DFT results

According to DFT-PBE, TaW (space group Cmmm) ([001] axis strained uniaxially by -0.75%) has a lattice parameter a of 3.249 Å, a lattice parameter b of 4.628 Å, a unit cell dimension c of 4.521 Å, a density of 17.82 g cm⁻³, a mean nearest-neighbor separation of 2.784 Å and a shortest Ta–X distance (X in the first shell) of 2.784 Å.